Computed values

| Formula | Space group | Functional | Remark | Result |
|---|---|---|---|---|
| Cu2GeMnS2Te2 | Fmm2 | SevenNet-l3i5 (machine-learned potential) | - | shear modulus (VRH average) 15.95 GPa; VRH Young's modulus 44.15 GPa; Voigt-Reuss-Hill Poisson ratio ν_VRH 0.384; speed of sound (longitudinal, polycrystalline) 4.072 km s⁻¹; vt (polycrystal) 1.769 km s⁻¹; elastic Debye temperature θD 208.1 K |
| GeMoO2 | C2/m | rVV10 | - | shear modulus (VRH average) 69.10 GPa; VRH Young's modulus 176.5 GPa; highest zone-center phonon frequency of the computed cell 551.3 cm-1; Voigt-Reuss-Hill Poisson ratio ν_VRH 0.277; speed of sound (longitudinal, polycrystalline) 5.808 km s⁻¹; vt (polycrystal) 3.226 km s⁻¹ |
| IrNi4PtRu2Si4 | I4mm | hybrid DFT (HSE06) | doubtful | shear modulus (VRH average) 90.58 GPa; VRH Young's modulus 241.7 GPa; Voigt-Reuss-Hill Poisson ratio ν_VRH 0.334; speed of sound (longitudinal, polycrystalline) 5.857 km s⁻¹; vt (polycrystal) 2.924 km s⁻¹; elastic Debye temperature θD 423.9 K |
| Ba2IP | P-3m1 | PET-OMat-S (machine-learned potential) | - | shear modulus (VRH average) 11.62 GPa; VRH Young's modulus 29.80 GPa; c11 40.85 GPa; c12 17.64 GPa; c13 10.08 GPa; c33 48.21 GPa |